HISS+SOC gives the (10-10) surface of Mg3Y3PtSi2 (space group P-62m) (6.2 Å film) an electron work function of 3.0 eV.
DFT-PBEsol predicts that a (100)-oriented surface of Rh2Ge (space group Pnma) (5.4 Å film) has an electron work function of 4.8 eV.
DFT-r2SCAN predicts that a (110)-oriented surface of Ir3Se2Te4 (space group C2/m) (15.4 Å film) has an electron work function of 5.1 eV.
HISS predicts that the (010) surface of Sc4AuSe3 (space group P2/c) (7.7 Å film) has an electron work function of 3.5 eV.
OFR2 gives a (001)-oriented surface of NiZnAs (space group P4/nmm) (22.1 Å film) an electron work function of 4.5 eV.
vdW-DF2 predicts that a two-dimensional (2D) nanosheet of InGaSSe2 (space group R3m) (2 layers) (remark: doubtful) has an electron work function of 5.2 eV.
DFT-PBEsol predicts that a (110)-oriented surface of Ba2ZnSn (space group Fm-3m) (8.7 Å film) (remark: doubtful) has an electron work function of 2.9 eV.
DFT-PBEsol predicts that the (010) surface of Ta3W2Mo (space group Cmmm) (6.8 Å film) has an electron work function of 4.8 eV.
DFT-HSE06 gives a (11-20)-oriented surface of CoPdGe2Si2 (space group R3m) (7.9 Å film) an electron work function of 4.9 eV.
DFT (LDA) gives a two-dimensional (2D) nanosheet of SnPtS2Se2 (space group Cm) (4 layers) (remark: doubtful) an electron work function of 4.8 eV.
WC gives the (110) surface of MoMn2Ga (space group P4/mmm) (8.4 Å film) (remark: doubtful) an electron work function of 4.5 eV.
PBEsol+SOC predicts that a (0001)-oriented slab of Rh2Ni3 (about 10 Å thick ({111} on the underlying cubic axes), with Co for the outermost Ni) has an electron work function of 5.0 eV.
mBEEF predicts that the (101) surface of TaPd (space group P4/mmm) (11.5 Å film) has an electron work function of 4.7 eV.
DFT (LDA) predicts that the (100) surface of Y2IrNi (space group P21/m) (5.2 Å film) has an electron work function of 2.4 eV.
HISS gives a (10-10)-oriented surface of RhIn2 (space group P-62m) (12.8 Å film) an electron work function of 4.1 eV.
vdW-DF3-opt1 predicts that a (001)-oriented surface of Co4GaSe8 (space group F-43m) (5.0 Å film) has an electron work function of 5.2 eV.
mBEEF gives the (001) surface of TiIrGe (space group Pnma) (7.3 Å film) an electron work function of 4.3 eV.
DFT-HSE06 predicts that a (001)-oriented surface of CoCu3Sn6 (space group P21/c) (18.2 Å film) has an electron work function of 4.3 eV.
DFT-r2SCAN predicts that a (11-20)-oriented surface of ZrNbW2N4 (space group P-6m2) (5.9 Å film) has an electron work function of 3.9 eV.
DFT-HSE06 predicts that Ta substituting for W (next to 6 Se) in a sheet of W2Mo3S2Se8 (16.7% Ta) (remark: doubtful) has an electron work function of 5.8 eV.
DFT-r2SCAN predicts that a (10-10)-oriented surface of YbCdSn (space group P-62m) (6.5 Å film) has an electron work function of 3.5 eV.
BEEF-vdW predicts that a (100)-oriented slab of ScAgGa (about 9 Å thick ({11-20} on the underlying hexagonal axes)) has an electron work function of 4.5 eV.
r2SCAN+rVV10 predicts that a (11-20)-oriented surface of MgScS2 (space group R-3m) (9.0 Å film) has an electron work function of 3.0 eV.
DFT (LDA) gives a (001)-oriented surface of YAu2 (space group I4/mmm) (4.5 Å film) an electron work function of 4.9 eV.